DFT (PBEsol) predicts that the (11-20) facet of diyttrium carbide (Y₂C) [P-3m1, no. 164] (5.3 Å thick film) has a density of states within about 0.2 eV of the Fermi energy of 0.931 states/eV per atom.

HSE12s predicts that the (100) facet of HfPdCuSi₂ [I-4m2, no. 119] (5.6 Å thick film) has a density of states within about 0.2 eV of the Fermi energy of 0.519 states/eV per atom.

SOGGA gives the (10-10) surface of ScAuIn [P63/mmc] (12.4 Å film) a density of states within about 0.2 eV of the Fermi energy of 0.630 states/eV per atom.

HSE12s predicts that the (101) facet of Sr₂Pd [I4/mcm, no. 140] (10.1 Å thick film) has a density of states within about 0.2 eV of the Fermi energy of 0.569 states/eV per atom.

DFT (PBEsol) gives ZrCoSi [P4/nmm, no. 129] a density of states within about 0.2 eV of the Fermi energy of 0.841 states/eV per atom, a G_VRH of 101.9 GPa, a VRH-averaged elastic modulus E of 256.2 GPa, an elastic stiffness constant C11 of 276.5 GPa, an elastic stiffness constant C12 of 147.9 GPa and an elastic stiffness constant C13 of 111.6 GPa.

DFT (PBEsol) predicts that the (10-10) facet of Y₃MnAl₃Si₂ [P-62m, no. 189] (11.8 Å thick film) (remark: not the ground state) has a density of states within about 0.2 eV of the Fermi energy of 0.621 states/eV per atom, a near-E_F spin polarization of -44.81 % and a maximum spin magnetic moment on a single atom of 2.419 μB.

HSE06 hybrid DFT predicts that CsCl-type iron monosilicide has a density of states within about 0.2 eV of the Fermi energy of 0.071 states/eV per atom.

DFT (PBEsol) predicts that the (10-10) facet of InBiO₂ [R-3m, no. 166] (8.7 Å thick film) has a density of states within about 0.2 eV of the Fermi energy of 0.221 states/eV per atom.